Computed values

compound & symmetry & functional & result \\
\hline
Ca$_{4}$Si$_{2}$O$_{7}$F$_{2}$ & P2$_{1}$/c & r2SCAN & mean phonon frequency ⟨ω⟩ for Ca atoms 222 cm^-1; mean phonon frequency ⟨ω⟩ for Si atoms 595 cm^-1; mean phonon frequency ⟨ω⟩ for O atoms 468 cm^-1; mean phonon frequency ⟨ω⟩ for F atoms 268 cm^-1 \\
AgBa$_{2}$O$_{2}$F & R-3m & r2SCAN & mean phonon frequency ⟨ω⟩ for Ag atoms 105 cm^-1; mean phonon frequency ⟨ω⟩ for Ba atoms 96 cm^-1; mean phonon frequency ⟨ω⟩ for O atoms 355 cm^-1; mean phonon frequency ⟨ω⟩ for F atoms 154 cm^-1 \\
Ga$_{2}$CuAsS$_{2}$ & I-4m2 & r2SCAN & mean phonon frequency ⟨ω⟩ for Cu atoms 113 cm^-1; mean phonon frequency ⟨ω⟩ for Ga atoms 178 cm^-1; mean phonon frequency ⟨ω⟩ for As atoms 197 cm^-1; mean phonon frequency ⟨ω⟩ for S atoms 267 cm^-1 \\
Be$_{8}$Na$_{5}$RbO$_{11}$ & P-1 & r2SCAN & mean phonon frequency ⟨ω⟩ for Rb atoms 103 cm^-1; mean phonon frequency ⟨ω⟩ for Na atoms 181 cm^-1; mean phonon frequency ⟨ω⟩ for Be atoms 700 cm^-1; mean phonon frequency ⟨ω⟩ for O atoms 467 cm^-1 \\
BaGaPO & P3m1 & r2SCAN & mean phonon frequency ⟨ω⟩ for Ba atoms 95 cm^-1; mean phonon frequency ⟨ω⟩ for Ga atoms 176 cm^-1; mean phonon frequency ⟨ω⟩ for P atoms 253 cm^-1; mean phonon frequency ⟨ω⟩ for O atoms 367 cm^-1 \\
Nb$_{4}$O$_{5}$ & P4$_{2}$/nmc & r2SCAN & mean phonon frequency ⟨ω⟩ for Nb atoms 234 cm^-1; mean phonon frequency ⟨ω⟩ for O atoms 459 cm^-1 \\
BaTe3 & P-421m & r²SCAN+rVV10 & mean phonon frequency ⟨ω⟩ for Ba atoms 69 cm^-1; mean phonon frequency ⟨ω⟩ for Te atoms 90 cm^-1 \\
Li$_{2}$KBO$_{3}$ & Pnma & r2SCAN & mean phonon frequency ⟨ω⟩ for K atoms 121 cm^-1; mean phonon frequency ⟨ω⟩ for Li atoms 453 cm^-1; mean phonon frequency ⟨ω⟩ for B atoms 899 cm^-1; mean phonon frequency ⟨ω⟩ for O atoms 449 cm^-1 \\